Calculated properties

Crystal  Space group  System  Theory  Result
rhombohedral MoInO3  R3c, rhombohedral  temperature: 300  HSE06  share of the heat-carrying phonons' scattering that is by four-phonon collisions at 300 K by the Boltzmann equation in HSE06 3.6 %; free path beyond which half of the heat is carried at 300 K by the Boltzmann equation in HSE06 117.1 nm
monoclinic Mn2Ni3Mg6O12  C2, monoclinic  temperature: 300  HSE06  share of the heat-carrying phonons' scattering that is by four-phonon collisions at 300 K by the Boltzmann equation in HSE06 3.4 %; free path beyond which half of the heat is carried at 300 K by the Boltzmann equation in HSE06 50.7 nm
monoclinic Co5CaO10  C2/c, monoclinic  temperature: 300  HSE06  share of the heat-carrying phonons' scattering that is by four-phonon collisions at 300 K by the Boltzmann equation in HSE06 3.8 %; free path beyond which half of the heat is carried at 300 K by the Boltzmann equation in HSE06 37.6 nm
NiCo2(AsO4)2  C2/m  temperature: 300  HSE06  share of the heat-carrying phonons' scattering that is by four-phonon collisions at 300 K by the Boltzmann equation in HSE06 3.6 %; free path beyond which half of the heat is carried at 300 K by the Boltzmann equation in HSE06 39.1 nm
VOF  Pnma  temperature: 300  HSE06  share of the heat-carrying phonons' scattering that is by four-phonon collisions at 300 K by the Boltzmann equation in HSE06 3.4 %; free path beyond which half of the heat is carried at 300 K by the Boltzmann equation in HSE06 32.5 nm
monoclinic Ni2Ge3O8  C2/m, monoclinic  temperature: 300  HSE06  share of the heat-carrying phonons' scattering that is by four-phonon collisions at 300 K by the Boltzmann equation in HSE06 3.3 %; free path beyond which half of the heat is carried at 300 K by the Boltzmann equation in HSE06 98.3 nm
monoclinic NiCu3O4  C2/m, monoclinic  temperature: 300  HSE06  share of the heat-carrying phonons' scattering that is by four-phonon collisions at 300 K by the Boltzmann equation in HSE06 6.7 %; free path beyond which half of the heat is carried at 300 K by the Boltzmann equation in HSE06 130.9 nm; rise in the lattice thermal conductivity in HSE06 at 300 K with one isotope of each element 3.9 %
triclinic VGaO3  P-1, triclinic  temperature: 300  HSE06  share of the heat-carrying phonons' scattering that is by four-phonon collisions at 300 K by the Boltzmann equation in HSE06 3.7 %; free path beyond which half of the heat is carried at 300 K by the Boltzmann equation in HSE06 67.0 nm
MgMnO2  R-3m  temperature: 300, grain: 20  HSE06  share of the heat-carrying phonons' scattering that is by four-phonon collisions at 300 K by the Boltzmann equation in HSE06 10.2 %; free path beyond which half of the heat is carried at 300 K by the Boltzmann equation in HSE06 23.3 nm
tetragonal MnZnS2  P-4m2, tetragonal  temperature: 300  HSE06  share of the heat-carrying phonons' scattering that is by four-phonon collisions at 300 K by the Boltzmann equation in HSE06 20.9 %; free path beyond which half of the heat is carried at 300 K by the Boltzmann equation in HSE06 277.6 nm
monoclinic NiGeO3  C2/m, monoclinic  temperature: 300  HSE06  share of the heat-carrying phonons' scattering that is by four-phonon collisions at 300 K by the Boltzmann equation in HSE06 4.6 %; free path beyond which half of the heat is carried at 300 K by the Boltzmann equation in HSE06 83.2 nm
orthorhombic PtZnCu2O4  Cmmm, orthorhombic  temperature: 300  HSE06  share of the heat-carrying phonons' scattering that is by four-phonon collisions at 300 K by the Boltzmann equation in HSE06 20.4 %; free path beyond which half of the heat is carried at 300 K by the Boltzmann equation in HSE06 52.0 nm
monoclinic RuFeCs4O6  C2, monoclinic  temperature: 300  HSE06  share of the heat-carrying phonons' scattering that is by four-phonon collisions at 300 K by the Boltzmann equation in HSE06 22.8 %; free path beyond which half of the heat is carried at 300 K by the Boltzmann equation in HSE06 1.3 nm
orthorhombic Re2WHfN6  Amm2, orthorhombic  temperature: 300  HSE06  share of the heat-carrying phonons' scattering that is by four-phonon collisions at 300 K by the Boltzmann equation in HSE06 1.4 %; free path beyond which half of the heat is carried at 300 K by the Boltzmann equation in HSE06 104.5 nm
monoclinic Cr2Ca3O8  C2/c, monoclinic  temperature: 300  HSE06  share of the heat-carrying phonons' scattering that is by four-phonon collisions at 300 K by the Boltzmann equation in HSE06 10.0 %; free path beyond which half of the heat is carried at 300 K by the Boltzmann equation in HSE06 4.0 nm
rhombohedral CuTlF6  R-3, rhombohedral  temperature: 300  HSE06  share of the heat-carrying phonons' scattering that is by four-phonon collisions at 300 K by the Boltzmann equation in HSE06 15.4 %; free path beyond which half of the heat is carried at 300 K by the Boltzmann equation in HSE06 43.5 nm
tetragonal WOF2  I4/m, tetragonal  temperature: 300  HSE06  share of the heat-carrying phonons' scattering that is by four-phonon collisions at 300 K by the Boltzmann equation in HSE06 13.6 %; free path beyond which half of the heat is carried at 300 K by the Boltzmann equation in HSE06 20.7 nm
tetragonal In3AgSb2Te2  P-4m2, tetragonal  temperature: 300  HSE06  share of the heat-carrying phonons' scattering that is by four-phonon collisions at 300 K by the Boltzmann equation in HSE06 22.3 %; free path beyond which half of the heat is carried at 300 K by the Boltzmann equation in HSE06 90.2 nm
tetragonal CrMg7S8  I4/mmm, tetragonal  temperature: 300  HSE06  share of the heat-carrying phonons' scattering that is by four-phonon collisions at 300 K by the Boltzmann equation in HSE06 15.4 %; free path beyond which half of the heat is carried at 300 K by the Boltzmann equation in HSE06 70.8 nm
cubic VF2  Pa-3, cubic  temperature: 300  HSE06  share of the heat-carrying phonons' scattering that is by four-phonon collisions at 300 K by the Boltzmann equation in HSE06 6.3 %; free path beyond which half of the heat is carried at 300 K by the Boltzmann equation in HSE06 25.4 nm
monoclinic NiBr2O6  P21/c, monoclinic  temperature: 300  HSE06  share of the heat-carrying phonons' scattering that is by four-phonon collisions at 300 K by the Boltzmann equation in HSE06 17.0 %; free path beyond which half of the heat is carried at 300 K by the Boltzmann equation in HSE06 16.6 nm
trigonal SnMnGeO6  P312, trigonal  temperature: 300  HSE06  share of the heat-carrying phonons' scattering that is by four-phonon collisions at 300 K by the Boltzmann equation in HSE06 2.1 %; free path beyond which half of the heat is carried at 300 K by the Boltzmann equation in HSE06 126.1 nm
CrVO2(OH)2  C2/m  temperature: 300  HSE06+D3  share of the heat-carrying phonons' scattering that is by four-phonon collisions at 300 K by the Boltzmann equation in HSE06 5.8 %; free path beyond which half of the heat is carried at 300 K by the Boltzmann equation in HSE06 113.8 nm
FeB2P3O12  C2  temperature: 300  HSE06  share of the heat-carrying phonons' scattering that is by four-phonon collisions at 300 K by the Boltzmann equation in HSE06 25.4 %; free path beyond which half of the heat is carried at 300 K by the Boltzmann equation in HSE06 24.3 nm